Computed values

formula; symmetry; system; functional; remark; result
CrGe; P213; +1% biaxial strain in the (001) plane; MACE-MPA-0 (machine-learned potential); -; lowest optical phonon at the zone centre (negative if imaginary) 106.5 cm⁻¹
SnPb3Se2Te2; R3m; -; r²SCAN; doubtful; hole mass (harmonic mean over directions) 0.101 m_e
AgLaBa2F8; No. 139; -; PBEsol; -; static permittivity 11.4
NiCuNbTa; No. 99; -; PBEsol; -; "density of states within about 0.2 eV of the Fermi level 0.634 states/eV per atom; mean Fermi velocity 3.084 10⁵ m/s; Drude plasma energy (mean over directions) 3.861 eV; Drude plasma energy (in the basal plane) 4.182 eV; Drude plasma energy (along c) 3.121 eV; resistivity times mean free path, ρλ (mean over directions) 14.14 10⁻¹⁶ Ω m²"
NiF3; R-3c; on the lattice of PdF3; LDA; -; net moment 0.26 μB/atom
LiNi2AsP; Cmcm; -; r²SCAN; -; volume 13.9 Å³/atom
Ga2CuAgSe4; No. 121; -; HSEsol; -; computed band gap 0.71 eV
Bi2Ba2O2S3; No. 12; -1.5% biaxial strain parallel to (100); r2SCAN0; -; computed smallest direct gap 3.238 eV
Ta3WCo2; Fmm2; -; PBEsol; -; volume 14.7 Å³/atom
GaMnP2O8; No. 5; with the lattice vectors of AlGaP2O8; HSE06; -; "mean distance to the nearest neighbour 1.581 Å; mean distance from the Mn site to its 4 nearest neighbours 1.865 Å"
Sn2Ti3S5Se5; No. 156; pressurized to 6 GPa; rVV10; without LO-TO splitting; top optical phonon 351 cm-1
Y4Te3SeS3; C2; -; PET-OMAD-S+D3(BJ) (machine-learned potential); -; energy of formation -1.77 eV/atom
Sc5Co4Fe; P4/mmm; -; PBEsol; -; computed band gap 0.00 eV
InRhCuHf; No. 216; -; PBEsol; -; bulk modulus 163 GPa
GaTi3B4; No. 47; -; PET-OMAD-S (machine-learned potential); -; lowest optical phonon at the zone centre (negative if imaginary) 177.9 cm⁻¹
Mo3Nb5; No. 123; -; MACE-MPA-0 (machine-learned potential); -; bulk modulus 217 GPa